OH-terminated amorphous SiO2 (4.1 OH nm⁻²), reaction O-H* + O-SiMe(OMe)2* → (O)2SiMe(OMe)* + MeOH (later ligand exchange; following O-H* + SiMe(OMe)3 → O-SiMe(OMe)2* + MeOH; the grafted Si is bonded to one O of the surface), 1.45 nm² cell
functional: HSE06-D3(BJ)//r2SCAN+rVV10
remark: not checked against measurements; one patch of a glass that a learned potential made
reaction energy to the separated products: 0.69 eV
ΔE_rxn to the adsorbed products, prior to product desorption: 0.35 eV
E_des of the gas-phase product: 0.34 eV